Computed values

[DFT (r2SCAN)] Ag₆CaY (space group No. 12): resistivity–mean free path product along the worst axis = 16.0 ×10⁻¹⁶ Ω m²